Q: What does PBE give for the (100) surface of IrO2 [P42/mnm] (9.0 Å film) (remark: doubtful: it includes the strain energy of another functional's geometry)?
A: The surface energy is 2.0 J/m^2.

Task: estimate the PW91 result for a (001) slab of bcc iron (4.2 Å film) (remark: doubtful: it includes the strain energy of another functional's geometry).
Answer: surface energy 2.5 J/m^2
Measurements on Fe (δ, Im-3m) find a mean surface energy of 2.08 J/m² (at the melting point).

Task: estimate the r2SCAN result for a (101) slab of rutile magnesium fluoride [No. 136] (10.3 Å film).
Answer: surface energy 0.9 J/m^2

Q: What does SevenNet-0 (machine-learned potential) give for a (112̄0) slab of trigonal SrMn₂As₂ [No. 164] (4.0 Å film) (remark: not the ground state)?
A: The surface energy is 0.6 J/m^2.

Q: What does PBEsol give for a (100) slab of tetragonal CoNiCu [No. 107] (4.9 Å film)?
A: The surface energy is 2.5 J/m^2.

Task: estimate the r2SCAN result for the (10-10) surface of ZrS [P63/mmc] (8.7 Å film).
Answer: surface energy 1.3 J/m^2

Q: What does PBE give for a (112̄0) slab of rhombohedral Mg₂AsI [No. 160] (4.4 Å film)?
A: The surface energy is 0.3 J/m^2.

Task: estimate the PBEsol result for a (100) slab of tetragonal ordered HgSe₀.₈Te₀.₂ [No. 119] (6.6 Å film).
Answer: surface energy 0.2 J/m^2